First-principles data

Ir3Cr (Pmmn), neutral V_Ir center (site 2 of 2), 32-atom cell, Cr-rich / HSE06 hybrid DFT (remark: doubtful: it includes the strain energy of another functional's geometry) / formation energy 2.9 eV
W11V5 (P4/mmm), neutral Vac_W center (site 3 of 4), 32-atom cell, W-rich / r²SCAN+rVV10 / formation energy 4.6 eV